formula	symmetry	method	remark	ΔHf [eV/atom]
AsS₂	P2₁	DFT (r2SCAN)	doubtful: it includes the strain energy of another functional's geometry	-0.1
ZrAuNi₄	F4̄3m	SevenNet-0 (machine-learned potential)	-	-0.4